{"compound": "ordered Ta0.5Nb0.5C", "space_group": "Pmm2", "method": "rev-vdW-DF2", "computed electronic band gap [eV]": 0.00}